First-principles data

formula, space group, system, functional, result
ordered WSe1.25S0.75, #8, "biaxially strained by -3.6% in the (100) plane, cell otherwise fixed", PBE+D3(BJ), E(ε) − E(0) 43.39 meV per atom; average in-plane stress (tensile positive) -11.00 GPa
BiNbS2Se2, -, "nanosheet, biaxial strain ε∥ = +1.5%", DFT-PBEsol, E(ε) − E(0) 3.685 meV per atom; average in-plane stress (tensile positive) 0.994 N/m
Hf3Ti4N7, #71, "+1.2% shear, axes [100] and [010]", PET-OMat-S (machine-learned potential), E(ε) − E(0) 0.554 meV per atom; shear stress σs 1.432 GPa
CsRbLi4Cl6, #12, -1% equibiaxial strain in (001), SevenNet-l3i5 (machine-learned potential), E(ε) − E(0) 0.709 meV per atom; average in-plane stress (tensile positive) -0.470 GPa
ordered Ge2.5Si0.5N4, #6, "+2.25% strain along [010], no Poisson relaxation", PET-OMAD-S (machine-learned potential), E(ε) − E(0) 7.556 meV per atom; uniaxial tensile stress (negative in compression) 8.793 GPa
wurtzite GaP, -, uniaxial strain ∥ [0001]: -0.8%, MACE-MPA-0 (machine-learned potential), E(ε) − E(0) 0.714 meV per atom; uniaxial tensile stress (negative in compression) -1.369 GPa
HfMn6Sn6, #191, -0.75% equibiaxial strain in (0001), PET-OMat-S (machine-learned potential), E(ε) − E(0) 1.438 meV per atom; average in-plane stress (tensile positive) -1.780 GPa
B3 BeS, -, uniaxial strain ∥ [001]: -1.5%, DFT-r2SCAN, E(ε) − E(0) 1.320 meV per atom; uniaxial tensile stress (negative in compression) -1.876 GPa
HfSTe, -, "nanosheet, biaxial strain ε∥ = +0.75%", DFT-PBEsol, E(ε) − E(0) 1.044 meV per atom; average in-plane stress (tensile positive) 0.499 N/m
Ni3GeSi2, #25, "biaxially strained by +2% in the (001) plane, cell otherwise fixed", MACE-MPA-0 (machine-learned potential), E(ε) − E(0) 9.494 meV per atom; average in-plane stress (tensile positive) 5.976 GPa
In3GaP2As2, #115, "+1.5% shear, axes [100] and [001]", PET-MAD-S 1.6 (machine-learned potential), E(ε) − E(0) 0.757 meV per atom; shear stress σs 0.628 GPa
YAl3O6, R3, +1.6% uniaxial strain along [0001], PET-OMAD-S (machine-learned potential), E(ε) − E(0) 2.195 meV per atom; uniaxial tensile stress (negative in compression) 4.629 GPa